Simulation summary

At the HSE06 level, a HfTaB4(11-20) slab (P6/mmm) (4.7 Å thick) (remark: doubtful: it includes the strain energy of another functional's geometry) shows an E_surf of 3.33 J/m^2.